formula	symmetry	system	functional	result
Ca2CdNi2	Immm	-	r2SCAN	volumetric mass density 5.018 g/cc; avg. NN distance rNN 2.667 Å; lattice parameter a 4.237 Å; b 5.583 Å; cell parameter along the c axis 8.672 Å; ⟨d⟩ from the Cd site to its 4 NNs 2.668 Å
tetragonal Nb₅Mo₃	P4/mmm	at 1.5 GPa	r2SCAN+SOC	density of electronic states g(E) within roughly 0.2 eV on either side of the Fermi level 0.751 states/eV per atom
trigonal Ti₄CSb₂N	P3̄m1	-	r2SCAN	V/N 14.7 Å³/atom
cubic ScPt₇	Fm3̄m	-	PBEsol	resistivity ρ at 300 K 11.7 micro-ohm cm